Crystal  Space group  Case  Method  Remark  Result  expt.
zirconia (100) surface  #29  10.5 Å film  PW91  -  electron affinity 3.75 eV  ZrO2 (phase not stated): electron affinity = 2.5 eV
CsO3Cl (100) surface  #31  9.8 Å film  PBEsol  doubtful: it includes the strain energy of another functional's geometry  surface energy 0.14 J/m²  -
ordered Hf0.25Ti0.25Zr0.5O2  #42  Nb dopant on a Zr site, 1 in 4  optB88-vdW  -  net spin moment of the cell 1 μB; largest spin moment on one atom 0.563 μB  -
MoReS4  Pmmn  sheet, 2 layers  PBEsol  -  work function 4.49 eV  -
NaAgClBr  #160  -  PET-OMat-S (machine-learned potential)  -  volume 24.4 Å³ per atom  -
ordered CdS0.25Te0.5Se0.25  #25  -  PET-OMat-S+D3(BJ) (machine-learned potential)  -  shear modulus (Hill average) 13.21 GPa; Young's modulus (Hill average) 36.18 GPa; highest zone-centre vibration of the computed cell 254.0 cm⁻¹; energy of mixing from Cd4SSe3 and Cd4STe3 in the Pmm2 structure 9.525 meV/atom; Poisson's ratio (Hill average) 0.369; longitudinal speed of sound in a polycrystal 3.395 km/s  -
GaAlN2  Pmn21  (100) surface, 4.8 Å film  HSE06@PBE  -  calculated smallest direct gap 2.736 eV  -
ordered InP0.4As0.4Sb0.2  #119  -  MACE-MPA-0+D3(BJ) (machine-learned potential)  without LO-TO splitting  top optical phonon 307 cm⁻¹  -